Computed values

1. CuAl$_{2}$AsSe$_{2}$ [I-4m2, #119]: DFT (r2SCAN) one-dimensional rms displacement of Cu atoms at 0 K 0.054 Å, one-dimensional rms displacement of Al atoms at 0 K 0.052 Å, one-dimensional rms displacement of As atoms at 0 K 0.041 Å, one-dimensional rms displacement of Se atoms at 0 K 0.042 Å
2. Ba$_{2}$CaTe$_{3}$ [P-3m1, #164]: r2SCAN+rVV10 one-dimensional rms displacement of Ba atoms at 0 K 0.041 Å, one-dimensional rms displacement of Ca atoms at 0 K 0.057 Å, one-dimensional rms displacement of Te atoms at 0 K 0.042 Å
3. Sr2MgP2 [Cmc21]: r2SCAN+rVV10 one-dimensional rms displacement of Sr atoms at 0 K 0.044 Å, one-dimensional rms displacement of Mg atoms at 0 K 0.058 Å, one-dimensional rms displacement of P atoms at 0 K 0.053 Å
4. CaGe(BO3)2 [R-3]: DFT (r2SCAN) one-dimensional rms displacement of Ca atoms at 0 K 0.047 Å, one-dimensional rms displacement of Ge atoms at 0 K 0.033 Å, one-dimensional rms displacement of B atoms at 0 K 0.050 Å, one-dimensional rms displacement of O atoms at 0 K 0.053 Å